DFT results

Q: What does r2SCAN give for monoclinic MgAl<sub>2</sub>TeO<sub>6</sub> (No. 15)?
A: The enthalpy of formation is -2.54 eV atom⁻¹.

Q: What does r2SCAN give for tetragonal Ba<sub>2</sub>Au<sub>4</sub>GaSn<sub>3</sub> (No. 115)?
A: The enthalpy of formation is -0.63 eV atom⁻¹.

Task: estimate the r2SCAN result for orthorhombic Sc<sub>3</sub>Fe<sub>2</sub>Si<sub>3</sub> (No. 63).
Answer: logarithmic derivative of the magnetic moment with respect to volume 2.43 and bulk modulus (K) 109 GPa

Q: What does r2SCAN give for monoclinic La<sub>6</sub>Rh<sub>2</sub>Ir (No. 14)?
A: The V/N is 31.1 Å³ per atom.

Q: What does r2SCAN give for YTiIr2Al (I-4m2)?
A: The V<sub>zz</sub> at the Y nucleus is 6.68 ×10²¹ V/m², the EFG asymmetry (Y) is 0.00, the V<sub>zz</sub> at the Ti nucleus is 1.09 ×10²¹ V/m², the EFG asymmetry (Ti) is 0.00, the magnitude of e²qQ/h at the Ti site is 6.52 MHz and the highest nuclear quadrupole resonance frequency of titanium is 1.40 MHz.

Q: What does r2SCAN+U+rVV10 give for rhombohedral Rb<sub>3</sub>CrCl<sub>6</sub> (No. 167)?
A: The J<sub>s</sub> is 0.11 T.

Q: What does r2SCAN give for CsK2Cu3P2 (R-3m)?
A: The r2SCAN E<sub>g</sub> w/o SOC is 1.27 eV.

Task: estimate the r2SCAN+rVV10 result for trigonal KYSnBr<sub>6</sub> (No. 163).
Answer: electron DOS effective mass 12 m_e, effective DOS N<sub>c</sub> (T = 300 K) 1e+21 cm^-3, E<sub>CB2</sub> − E<sub>CB1</sub> 0.00 eV, valence-band hole effective mass 11 m_e, hole DOS mass m<sub>dh</sub> 15 m_e and valence-band effective DOS at 300 K 1.5e+21 cm^-3

Task: estimate the r2SCAN result for Sc6NiCu (I4/mmm).
Answer: 3d-projected local density of states at the Fermi level per eV per scandium atom 0.69, 3d-projected local density of states at the Fermi level per eV per nickel atom 0.42 and 3d-projected local density of states at the Fermi level per eV per copper atom 0.12

Q: What does r2SCAN give for Ag4Ga3 (R-3)?
A: The mean Bader atomic volume of silver is 18.3 Å3 and the mean Bader atomic volume of gallium is 16.0 Å3.

Task: estimate the r2SCAN+rVV10 result for Cl8RbTl2U (P2/m).
Answer: hole mass 3° off the c-axis 3.7 m_e, hole effective mass along [010] 15 m_e and m* of holes at 3° from the normal to (100) 28 m_e

Task: estimate the r2SCAN result for orthorhombic ZrCuZnSn (No. 47) (remark: metallic, and in good metals electrons carry most of the heat).
Answer: ratio of bulk modulus to shear modulus 1.74, longitudinal elastic wave velocity (v<sub>l</sub>) 4.97 km/s, shear wave velocity 2.84 km/s, mean acoustic wave velocity 3.15 km/s, T<sub>Debye</sub> 361 K and theoretical minimum κ<sub>L</sub> 0.88 W m-1 K-1